Computed values

Formula & Space group & Theory & Formation energy per atom [eV/atom] \\
\hline
Nb2Pt & I4/mcm & HSE06 hybrid DFT & -0.5 \\